Simulation summary

r2SCAN+rVV10//rev-vdW-DF2 gives the H-transfer step from adsorbed CH₃CH₂CH to the Ni(111) surface, CH₃CH₂CH* → CH₃CH₂C* + H* (remark: not checked against measurements) a reaction energy at infinite separation of the adsorbed species of -0.53 eV.

rev-vdW-DF2//r2SCAN+rVV10 gives the reaction C5H13O3Si* + H2 → C5H14O3Si + H* at a full inhibitor layer of trimethoxy(propyl)silane (bound by Si(nPr)(OMe)3 + H* → SiC5H13O2* + CH4O; 2.5 per nm²) on non-crystalline HfO₂ with 6.7 surface OH groups per square nanometer (supercell area of 1.19 nm²) (remark: r2SCAN+rVV10 missed its lab check on layers' densities and losses; one patch of a glass that a learned potential made; the reference surface relaxed to a lower form) a reaction energy to the adsorbed products, relative to the separated reactants of 1.54 eV, an energy of the separated products relative to the separated reactants of 2.48 eV and a byproduct desorption energy, E_des of 0.94 eV.

r2SCAN+rVV10//rev-vdW-DF2 predicts that the reaction SiHBr* → SiH* + Br* on Si-terminated tetragonal WSi2(112) (remark: not checked against measurements; the surface itself rearranges) has a reaction energy at infinite separation of the adsorbed species of -0.38 eV.

optB88-vdW//rev-vdW-DF2 predicts that the dissociation of adsorbed SiH₂Cl₂ into adsorbed SiHCl₂ and H on Si/Ti-terminated C54 TiSi₂(131) (a < b < c setting) (remark: not checked against measurements) has a reaction energy at infinite separation of the adsorbed species of -0.56 eV.

rev-vdW-DF2 predicts that the surface reaction TiHN(ads) → TiH(ads) + N(ads) on TiN(100) with mixed N/Ti termination (remark: this method puts whole depositions too far uphill) has a reaction energy at infinite separation of the adsorbed species of 3.10 eV.

HSE06-D3(BJ)//r2SCAN+rVV10 predicts that the reaction [C2F3O2]* + Mo(CO)6 → [C2F3O2]Mo(CO)5* + CO at a full inhibitor layer of CF3COOH (bound by CF3COOH + OH* → C2O2F3* + H2O; 3.4 per nm²), less one molecule per cell, on non-crystalline SiO₂ with 4.1 surface OH groups per square nanometer (supercell area of 1.45 nm²) (remark: not checked against measurements; one patch of a glass that a learned potential made; the slab has a lower form) has a reaction energy to the adsorbed products, relative to the separated reactants of 0.65 eV.

r2SCAN+rVV10 predicts that the reaction H* + H* → H2(g) (recombinative desorption; both atoms leave one Si atom) with both atoms from the first of two neighbouring top atoms that aren't dimerised (SiH-H and SiH-H) on hydrogen-covered silicon (001)-2×1 surface with its in-plane lattice parameter changed by +3.0% (surface supercell of 2.51 nm²) (remark: not checked against measurements) has an E_rxn to fully separated products of 1.83 eV and a ΔE_rxn (adsorbed products, before desorption) of 1.93 eV.

rev-vdW-DF2//r2SCAN+rVV10 gives the reaction MoO2Br2 → MoO2Br* + Br* on non-crystalline Al₂O₃ with 7.2 surface OH groups per square nanometer (supercell area of 1.11 nm²) (remark: not checked against measurements; one patch of a glass that a learned potential made; other bonds change too; the slab has a lower form) a reaction energy before product desorption, relative to the separated reactants, with the surface annealed of -1.20 eV.

rev-vdW-DF2//r2SCAN+rVV10 predicts that the reaction PH2C(CH3)3(g) → PHC(CH3)3* + H* (dissociative adsorption) at the two atoms of one dimer (bare As and bare As) on bare (001) face of GaAs with the β-type centered (4×4) reconstruction (central member of a block of dimers, supercell area 1.28 nm²) (remark: not checked against measurements; other bonds change too) has a reaction energy from separated reactants to product of 0.91 eV.

optB88-vdW//rev-vdW-DF2 gives the decomposition of adsorbed SiOC(CH₃)(CHC(CH₃)(O)) to adsorbed acetylacetonate and adsorbed atomic silicon on the (10-11) surface of ruthenium (acac: acetylacetonate) (remark: not checked against measurements) a reaction energy at infinite separation of the adsorbed species of -0.39 eV.

rev-vdW-DF2 gives the reaction IrCp(CO)2* + O* → IrCp(CO)* + CO2* on Ir(111) (remark: this method puts whole depositions too far uphill) a reaction energy at infinite separation of the adsorbed species of 0.45 eV.

rev-vdW-DF2 gives COH* → OH* + C* on Al/Co-terminated CoAl(110) (remark: not checked against measurements) a reaction energy at infinite separation of the adsorbed species of -0.20 eV.

optB88-vdW//rev-vdW-DF2 gives the H-transfer step from adsorbed CH₃C(CH₃)NH to the Mo(110) surface, CH₃C(CH₃)NH* → CH₃C(CH₃)N* + H* (remark: not checked against measurements) a reaction energy at infinite separation of the adsorbed species of -1.06 eV.

r2SCAN+rVV10 predicts that the reaction GaMe3 → GaMe2* + Me* (dissociative adsorption) on clean (111) surface of Rh (surface supercell of 0.99 nm²) (remark: not checked against measurements; other bonds change too; r2SCAN+rVV10's magnetism here may be an artefact) has a reaction energy from separated reactants to product of -2.79 eV.

RPBE//r2SCAN+rVV10 predicts that the reaction Al(CH3)3(g) + NH2* → NH(Al(CH3)2)* + CH4(g) (exchange with a surface group; the two bonds swap partners) at a surface In atom on otherwise H-covered InN(0001) (H on three top atoms in four, a neighbouring In bears H, 1.30 nm² cell) (remark: not checked against measurements; other bonds change too; the surface rearranged as it relaxed) has an overall reaction energy, from separated reactants to separated products of -0.59 eV, a reaction energy ΔE, separated reactants → adsorbed products (before desorption) of -0.49 eV and an E_des (product) of -0.09 eV.

rev-vdW-DF2 gives decomposition of adsorbed CH₂CHCHCCHCH to adsorbed CHCHCCHCH and adsorbed CH₂ on the Cu(111) surface (remark: not checked against measurements) a reaction energy at infinite separation of the adsorbed species of 1.39 eV.

r2SCAN+rVV10 gives the reaction HfI4 → HfI4* (between the inhibitors) at a full inhibitor layer of (dimethylamino)trimethylsilane (bound by SiMe3(NMe2) → SiC5H14N* + ½ H2; 2.0 per nm²) on W(110) (clean surface) (supercell area of 1.48 nm²) (remark: not checked against measurements; other bonds change too; the inhibitors move aside, over an unknown barrier) a reaction energy to the adsorbed products, relative to the separated reactants of -2.93 eV.

rev-vdW-DF2 gives HCN* ⟶ CN* + H* at the Al-terminated (110) facet of γ-phase TiAl (remark: not checked against measurements) a reaction energy at infinite separation of the adsorbed species of 0.10 eV.

optB88-vdW//rev-vdW-DF2 gives Ta(CH₃O)₅* → Ta(CH₃O)₄* + CH₃O* on Al-terminated Al₃Ta(110) (remark: this method puts whole depositions too far uphill) a reaction energy at infinite separation of the adsorbed species of -0.15 eV.

rev-vdW-DF2 gives the surface step RhCl(CO)₂* + AlH₂* → Rh(CO)₂* + AlH₂Cl* on the Al/Rh-terminated (110) face of RhAl (remark: this method puts whole depositions too far uphill) a reaction energy at infinite separation of the adsorbed species of -1.30 eV.

r2SCAN on r2SCAN+rVV10 geometries predicts that the reaction Si-O + H2O → Si-OH + H-O of one molecule with one Si-O bond in amorphous organosilicate dielectric (SiCOH) averaging 0.33 methyl groups per silicon atom (simulated as Si₃₀C₁₀O₅₅H₃₀) (for a single site chosen for its low-energy product, bond length 1.63 Å, the Si under attack bound to 3 O and 1 C and the departing O to 2 Si at 151° to that bond) (remark: the same calculation in r2SCAN+rVV10 missed its lab check on reaction energies; the glass is a bond-switching model) has a ΔEr with respect to the isolated gas molecule and the empty glass host (exothermic if < 0) of -0.64 eV.

r2SCAN+rVV10 gives the reaction N-H* + N-Si(SiCl3)Cl2* → (N)2Si(SiCl3)Cl* + HCl (later ligand exchange; following N-H* + Si2Cl6 → N-Si(SiCl3)Cl2* + HCl; the grafted Si is bonded to one NH of the surface; SiCl3 = trichlorosilyl) on β-Si₃N₄ (0001) surface with NH₂ and NH densities of 6.0 and 6.0 nm⁻², respectively (surface supercell of 1.50 nm²) (remark: not checked against measurements) a best-site reaction energy, products separated of 0.84 eV.

RPBE//r2SCAN+rVV10 predicts that the reaction O-H* + MoO2Cl2 → O-MoO2Cl* + HCl (first ligand exchange) on hydroxylated hexagonal La₂O₃(0001) (10.0 OH nm⁻²) (surface supercell of 1.20 nm²) (remark: not checked against measurements) has an overall reaction energy, from separated reactants to separated products of -0.69 eV, an energy of the separated products relative to the separated reactants, at the best site found of -0.52 eV, a reaction energy ΔE, separated reactants → adsorbed products (before desorption) of -0.76 eV and an E_des (product) of 0.08 eV.

optB88-vdW//rev-vdW-DF2 predicts that the formation of 2 CCC* from open-chain C6* on RuAl(100) with Al termination (chain-C6: a chain of bare carbon atoms) (remark: not checked against measurements) has a reaction energy at infinite separation of the adsorbed species of 1.27 eV.

RPBE//rev-vdW-DF2 predicts that *MoI₄ + *SiCl₃ → *MoI₃ + *SiCl₃I on Si-terminated tetragonal-phase MoSi₂(112) (remark: this method puts whole depositions too far uphill) has a reaction energy at infinite separation of the adsorbed species of -0.59 eV.

RPBE//rev-vdW-DF2 predicts that the dissociation of Sc(cyclo[CCHCHCHCH])* into Sc* and cyclo[CCHCHCHCH]* on the Al/Sc-terminated Al₃Sc(111) surface (remark: this method puts whole depositions too far uphill) has a reaction energy at infinite separation of the adsorbed species of 1.36 eV.

optB88-vdW//r2SCAN+rVV10 predicts that the reaction Ru(EtCp)2 → C14H17Ru* + H* (by C-H scission; Ru(EtCp)2 = bis(ethylcyclopentadienyl)ruthenium) on a-MoO₃ surface (4.1 OH nm⁻²) representing the native oxide of molybdenum (supercell area of 1.46 nm²) (remark: not checked against measurements; one patch of a glass that a learned potential made) has a reaction energy to the adsorbed products, relative to the separated reactants of -1.22 eV.

ωB97M-V//r2SCAN+rVV10 gives the reaction Ru(tmm)(CO)3 → Ru(tmm)(CO)2* + CO (Ru(tmm)(CO)3 = tricarbonyl(trimethylenemethane)ruthenium) on AlN(0001), with NH2 on three in four of the top Al atoms and NH3 on the rest (1.00 nm² cell) (remark: not checked against measurements; the polar slab has an unscreened field) a reaction energy to the adsorbed products, relative to the separated reactants of 0.26 eV, an energy of the separated products relative to the separated reactants of 0.45 eV and a byproduct desorption energy, E_des of 0.18 eV.

HSE06-D3(BJ)//r2SCAN+rVV10 predicts that the reaction [C4H9S]* + Hf(NMe2)4 → NMe2* + [C4H9S]Hf(NMe2)3 (Hf(NMe2)4 = tetrakis(dimethylamido)hafnium) at a full inhibitor layer of butanethiol (bound by BuSH + OH* → C4H9S* + H2O; 3.0 per nm²), less one molecule per cell, on hydroxylated m-ZrO₂(-111) slab carrying 4.5 bridging OH per nm² (supercell area of 1.33 nm²) (remark: not checked against measurements) has an energy of the separated products relative to the separated reactants of 0.84 eV.

RPBE//rev-vdW-DF2 predicts that loss of one F atom from adsorbed CF₃CCHC(CF₃)O to the surface, forming CF₃CCHC(CF₂)O* and F*, on Al-terminated CuAl₂(001) (θ phase) (remark: not checked against measurements; the surface itself rearranges) has a reaction energy at infinite separation of the adsorbed species of -1.84 eV.

RPBE//rev-vdW-DF2 gives the reaction TiCp2* + H* → Ti(Cp)* + CpH* on Al-terminated Al3Ti(110) (remark: this method puts whole depositions too far uphill; a bond is so stretched that an adsorbate may be little more than its pieces) a reaction energy at infinite separation of the adsorbed species of -0.72 eV.

r2SCAN on r2SCAN+rVV10 geometries predicts that the reaction Si-O + HF → Si-F + H-O of one molecule with one Si-O bond in amorphous Si₂N₂O network (attack at the Si of one SiO1N3 unit, 1.64 Å bond taken as typical, leaving O shared by 2 Si with a bridging angle of 122°) (remark: the same calculation in r2SCAN+rVV10 missed its lab check on reaction energies; a learned potential made the glass; other bonds change too; the attacked bond doesn't fully break) has a ΔEr with respect to the isolated gas molecule and the empty glass host (exothermic if < 0) of 1.33 eV.